formula	space group	functional	result
Au5Zn5Al2	R-3m	r2SCAN	ε2 at 3 eV excluding the intraband (Drude) term 8.7; ε2 at 5 eV excluding the intraband (Drude) term 3.6
La4Ni3Sb8	P-4m2	r2SCAN+rVV10	reflectivity at 450 nm 39 %; reflectivity at 550 nm 44 %; reflectivity at 633 nm 45 %; reflectivity at 650 nm 48 %